rev-vdW-DF2 run on single iodine atom substituted into the rhodium lattice 4.0 Å beneath the (110) face finished: height of I above the clean surface's top atoms = -3.92 Å, displacement of I from the lattice site = 0.04 Å, distance from I to the nearest Rh = 2.72 Å, Bader charge of I = 0.38 e, largest displacement of a host atom = 0.22 Å
rev-vdW-DF2 run on I in place of one Si atom 1.4 Å below the Si-terminated MnP-type RhSi(011) surface, axes b < a < c (remark: metastable, as the impurity lies over 1 eV lower away from the site) finished: height of I above the clean surface's top atoms = -1.29 Å, displacement of I from the lattice site = 0.27 Å, distance from I to the nearest Rh = 2.55 Å, distance from I to the nearest Si = 2.85 Å, Bader charge of I = 0.18 e, largest displacement of a host atom = 0.50 Å
rev-vdW-DF2 run on I substituting for one Al atom in the outermost atomic layer of Al-terminated Al₃Ti(110), I moves off-site on relaxation finished: height of I above the clean surface's top atoms = 1.53 Å, displacement of I from the lattice site = 2.06 Å, distance from I to the nearest Al = 2.61 Å, distance from I to the nearest Ti = 3.03 Å, Bader charge of I = -0.69 e, largest displacement of a host atom = 0.22 Å
rev-vdW-DF2 run on ferromagnetic Co(0001) slab with one I-for-Co substitution 4.0 Å below the surface finished: height of I above the clean surface's top atoms = -3.92 Å, displacement of I from the lattice site = 0.05 Å, distance from I to the nearest Co = 2.55 Å, Bader charge of I = -0.10 e, change in the slab's magnetic moment = -2.4 μB, largest displacement of a host atom = 0.20 Å
rev-vdW-DF2 run on I substituting for one Si atom at a depth of 4.1 Å in Si-terminated NbSi₂(10-12) finished: height of I above the clean surface's top atoms = -4.08 Å, displacement of I from the lattice site = 0.06 Å, distance from I to the nearest Nb = 2.67 Å, distance from I to the nearest Si = 2.82 Å, Bader charge of I = -0.52 e, largest displacement of a host atom = 0.30 Å
rev-vdW-DF2 run on I substituting for one Si atom at a depth of 3.1 Å in Si-terminated PtSi(011), lattice parameters b < a < c finished: height of I above the clean surface's top atoms = -2.80 Å, displacement of I from the lattice site = 0.30 Å, distance from I to the nearest Pt = 2.70 Å, distance from I to the nearest Si = 3.11 Å, Bader charge of I = 0.30 e, largest displacement of a host atom = 0.68 Å
rev-vdW-DF2 run on I substituting for one Si atom in the outermost atomic layer of Si-terminated IrSi(011), lattice parameters b < a < c finished: height of I above the clean surface's top atoms = 0.74 Å, displacement of I from the lattice site = 0.75 Å, distance from I to the nearest Ir = 2.75 Å, distance from I to the nearest Si = 3.11 Å, Bader charge of I = 0.11 e, largest displacement of a host atom = 0.16 Å
rev-vdW-DF2 run on substitutional I at the Ru site 4.2 Å below the Al/Ru-terminated RuAl(110) surface finished: height of I above the clean surface's top atoms = -3.97 Å, displacement of I from the lattice site = 0.25 Å, distance from I to the nearest Ru = 2.74 Å, distance from I to the nearest Al = 2.77 Å, Bader charge of I = -0.65 e, largest displacement of a host atom = 0.40 Å
rev-vdW-DF2 run on single iodine atom substituted into the titanium lattice 2.2 Å beneath the (0001) face (remark: magnetic, but relaxed without spin) finished: height of I above the clean surface's top atoms = -2.27 Å, displacement of I from the lattice site = 0.11 Å, distance from I to the nearest Ti = 2.86 Å, Bader charge of I = -1.29 e, largest displacement of a host atom = 0.17 Å
rev-vdW-DF2 run on I in place of one N atom in the top plane of the N-terminated ε-TaN(10-11) surface, I moves off-site on relaxation (remark: metastable, as the impurity lies lower away from the site) finished: height of I above the clean surface's top atoms = 1.72 Å, displacement of I from the lattice site = 1.88 Å, distance from I to the nearest Ta = 2.82 Å, Bader charge of I = -0.51 e, largest displacement of a host atom = 0.17 Å
rev-vdW-DF2 run on I in place of one Si atom 1.9 Å below the Co/Si-terminated CoSi2(110) surface finished: height of I above the clean surface's top atoms = -1.58 Å, displacement of I from the lattice site = 0.31 Å, distance from I to the nearest Co = 2.38 Å, distance from I to the nearest Si = 2.80 Å, Bader charge of I = -0.01 e, largest displacement of a host atom = 0.58 Å
rev-vdW-DF2 run on substitutional I at the Si site 5.0 Å below the Ni/Si-terminated NiSi(010) surface, lattice parameters b < a < c finished: height of I above the clean surface's top atoms = -4.85 Å, displacement of I from the lattice site = 0.16 Å, distance from I to the nearest Ni = 2.42 Å, distance from I to the nearest Si = 2.92 Å, Bader charge of I = 0.04 e, largest displacement of a host atom = 0.33 Å
rev-vdW-DF2 run on one I atom filling a single Zr vacancy 4.3 Å beneath the Si-terminated (021) facet of ZrSi₂, axes c < a < b, I relaxes off the site finished: height of I above the clean surface's top atoms = -4.07 Å, displacement of I from the lattice site = 0.93 Å, distance from I to the nearest Si = 2.70 Å, distance from I to the nearest Zr = 3.08 Å, Bader charge of I = -0.33 e, largest displacement of a host atom = 0.88 Å